Task: estimate the revPBE result for Li2SrTaNbO7 (P4/mmm) (2 + 2 superlattice).
Answer: harmonic mean of the directional hole effective masses 1.764 m0

Task: estimate the PBE result for Y2TaNbO8 (P1) (2 + 2 superlattice).
Answer: harmonic mean of the directional hole effective masses 1.920 m0

Q: What does PBE give for ordered Ga0.5Al0.5N (Pmc21)?
A: The harmonic mean of the directional hole effective masses is 0.596 m0.

Task: estimate the r²SCAN result for NaAgCl2 (Pmmn) (2 + 2 superlattice) (remark: doubtful).
Answer: harmonic mean of the directional hole effective masses 1.288 m0

Task: estimate the PBE result for ordered Ga0.5Al0.5P (P-4m2).
Answer: harmonic mean of the directional hole effective masses 0.278 m0

Task: estimate the SCAN result for SnGe3TeSe2S (Pm) (1 + 1 superlattice).
Answer: harmonic mean of the directional hole effective masses 0.370 m0

Q: What does PBE give for NaLiAl2S4 (P3m1) (1 + 1 superlattice)?
A: The harmonic mean of the directional hole effective masses is 1.021 m0.

Task: estimate the PBE+D3 result for SrO2 (I4/mmm).
Answer: harmonic mean of the directional hole effective masses 2.610 m0

Q: What does PBEsol give for InGaO3 II?
A: The harmonic mean of the directional hole effective masses is 1.596 m0.

Task: estimate the PBEsol result for BiScO3 (R3c) (remark: doubtful).
Answer: harmonic mean of the directional hole effective masses 2.005 m0

Task: estimate the RPBE result for ZrSnS4 (P3m1).
Answer: harmonic mean of the directional hole effective masses 0.827 m0

Task: estimate the PBEsol result for Cd2MgZnS2Se2 (P3m1) (3 + 3 superlattice).
Answer: harmonic mean of the directional hole effective masses 0.395 m0

Task: estimate the r²SCAN result for ZrSnS3Te (P1) (3 + 3 superlattice).
Answer: harmonic mean of the directional hole effective masses 3.701 m0

Task: estimate the GLLB-SC result for MoWS3Se (P3m1) (1 + 1 superlattice).
Answer: harmonic mean of the directional hole effective masses 0.754 m0

Q: What does PBE give for YLuO3 (P-3m1) (2 + 2 superlattice)?
A: The harmonic mean of the directional hole effective masses is 0.899 m0, the Hill-averaged shear modulus G_H is 42.59 GPa, the isotropic Young's modulus in the Voigt–Reuss–Hill (VRH) scheme is 116.5 GPa, the elastic constant C11 is 251.3 GPa, the elastic constant C12 is 144.0 GPa and the elastic constant C13 is 97.52 GPa.

Task: estimate the PBE+D3(BJ) result for alpha-BeCl2.
Answer: harmonic mean of the directional hole effective masses 3.103 m0